Computed values

SiGe7 (space group Cm, monoclinic) (-2% isotropic strain within the (010) plane) was studied in PET-OMAD-S (machine-learned potential), where its energy relative to the unstrained cell equals 8.190 meV/atom and its mean in-plane stress, positive in tension equals -2.925 GPa.